Computed values

crystal & symmetry & system & method & remark & result & observed \\
\hline
Cu2BaSb2 (100) surface & P4/nmm, no. 129 & 4.6 Å slab & HISS & - & calculated electronic band gap 0.00 eV & - \\
LaInOSe2 & P4/nmm & (100) surface, 8.2 Å film & PBEsol & - & ionization potential (IP) 4.60 eV & - \\
delafossite CuYO2 & R-3m, no. 166 & tungsten-for-copper substitution, 1 out of 13 & r²SCAN+D3(BJ) & doubtful: the run may have ended in a false, metastable or unconverged electronic or spin state & calculated widest band gap in the vicinity of the Fermi level 0.875 eV; calculated HOMO-LUMO gap 0.000 eV & undoped CuYO2 (phase not stated): optical gap = 3.5 eV \\
Li2Rb3CsSb2 & Pm, no. 6 & - & PBEsol & - & strong-absorption onset (α = 10 μm⁻¹) 1.755 eV; reflectivity at 589 nm 40.43 %; RI at 589 nm 3.748; optical extinction coefficient at a wavelength of 589 nm 1.620; RI at 193 nm 0.958; optical extinction coefficient at a wavelength of 193 nm 0.968 & - \\
AsP & P21/m & - & r²SCAN+D4 & - & average DOS within approximately ±0.2 eV of the Fermi level 0.059 states/eV per atom & - \\
GaNa2BO4 & I-4, no. 82 & - & BLYP & - & calculated electronic band gap 3.64 eV & - \\
Ti2CoCu & Fm-3m & Ni substituting for Cu, 1 in 8 & PET-OMat-S (machine-learned potential) & - & ΔE_sub -0.65 eV & - \\
ordered V3Sn0.25Ge0.75 & Pmmm, no. 47 & aluminum-for-germanium substitution (site 2 of 2), 1 out of 6 & r²SCAN+D3(BJ) & - & average DOS within approximately ±0.4 eV of the Fermi level 1.163 states/eV per atom & - \\
In3NSb2 (100) surface & I-4m2, no. 119 & 4.2 Å slab & r²SCAN+D3(BJ)-ATM & - & average DOS within approximately ±0.2 eV of the Fermi level 0.186 states/eV per atom & - \\
Ti3Zr2Ge4 (010) surface & P2_1/c, no. 14 & 6.9 Å slab & HSE06 & - & calculated electronic band gap 0.00 eV & - \\
CoTiSi4 & R-3m, no. 166 & germanium-for-silicon substitution (6-fold site), 1 out of 16 & r²SCAN & - & ΔE_sub 0.64 eV & - \\
IrNbSr (100) surface & P4/nmm, no. 129 & 9.1 Å slab & r²SCAN & - & surface energy per unit area 1.40 J m-2 & - \\
NiSbTe (001) surface & P2_13, no. 198 & 9.4 Å slab & PBEsol & - & work function Φ 4.44 eV & - \\
IrSr3N3 & P6_3/m, no. 176 & oxygen-for-nitrogen substitution, 1 out of 12 & r²SCAN & doubtful & average distance from the dopant atom to the nearest neighboring atom 2.005 Å & - \\
ordered Sn0.25Si0.25Ge0.5 (010) surface & Imm2, no. 44 & 13.6 Å slab, dangling bonds saturated with H & r²SCAN & - & excess energy per unit surface area vs. the bulk and free H2 molecules 0.371 J m-2 & - \\
Al2InP2As (010) surface & Cm, no. 8 & 6.0 Å slab & HSEsol & - & ionization potential (IP) 5.91 eV & - \\
CaAu6Zn6 & P6/mmm & neutral Zn vacancy, 39-atom cell & HSE12 & - & average DOS within approximately ±0.4 eV of the Fermi level 0.278 states/eV per atom & - \\
W4Mo4Cr & Fmmm & (110) surface, 8.0 Å film & HSE12s & - & work function Φ 4.07 eV & - \\
hcp Sn & P63/mmc & (11-20) surface, 10.1 Å film & HSE06 & - & work function Φ 4.01 eV & Sn (γ, hexagonal): work function = 4.28 eV (above about 200 C transition, photoelectric) \\
Sc4BiAs2 & P21/m & Sn substituting for Bi, 1 in 4 & optB88-vdW & - & average DOS within approximately ±0.4 eV of the Fermi level 0.667 states/eV per atom & - \\
Ru7Rh2Ni & P3m1 & - & TM & doubtful: it includes the strain energy of another functional's geometry & formation energy from the elements 0.03 eV per atom & - \\
CoLaBC (001) surface & P4/nmm, no. 129 & 7.7 Å slab & vdW-DF-cx & - & work function Φ 2.42 eV & - \\
ZnAg4 (110) surface & C2/m, no. 12 & 10.2 Å slab & HSE06 & - & average DOS within approximately ±0.2 eV of the Fermi level 0.271 states/eV per atom & - \\
Pd3NaGe2 & Imma, no. 74 & silver-for-palladium substitution (site 2 of 2), 1 out of 18 & r²SCAN & - & a 7.319 Å; b-axis lattice constant 10.04 Å; cell length c 5.800 Å; average distance from the dopant site to its 4 nearest neighbors 2.616 Å; ΔV/V (per-atom volumes) 0.676 % & - \\
Os2B3 (10-10) surface & P6_3/mmc, no. 194 & 5.1 Å slab & BEEF-vdW & - & surface energy per unit area 2.75 J m-2 & - \\
Cr5V4 (110) surface & I4/mmm, no. 139 & 18.3 Å slab & PET-OMat-S (machine-learned potential) & - & surface energy per unit area 2.82 J m-2 & - \\
Mn5NiCo4 & P4/mmm & - & PBEsol & - & average DOS within approximately ±0.4 eV of the Fermi level 0.876 states/eV per atom; DOS spin polarization near EF 57.16 %; maximum local spin moment 3.146 Bohr magnetons & - \\
Hf6CN5 (100) surface & C2/m, no. 12 & 6.8 Å slab & r²SCAN & - & calculated electronic band gap 0.00 eV & - \\
PdNa2H6 (111) surface & Fm-3m, no. 225 & 8.3 Å slab & HSE12s & - & ionization potential (IP) 6.41 eV & - \\
GaRhFeZr & F-43m, no. 216 & - & OFR2 & - & average DOS within approximately ±0.2 eV of the Fermi level 0.137 states/eV per atom & - \\
ZnBr2 & P4_2/nmc, no. 137 & bismuth-for-zinc substitution, 1 out of 8 & r²SCAN+D3(BJ) & - & cell spin magnetic moment 1 Bohr magnetons; maximum local spin moment 0.428 Bohr magnetons & - \\
ordered SnS0.5Te0.5 & Pmc2_1, no. 26 & - & r²SCAN & - & G_VRH 14.77 GPa; Young's modulus (Voigt–Reuss–Hill average) 36.36 GPa; Hill-averaged Poisson ratio 0.231; polycrystalline longitudinal elastic wave velocity vl 2.778 km/s; speed of sound (shear waves, polycrystal) 1.644 km/s; elastic Debye temperature θD 174.2 K & - \\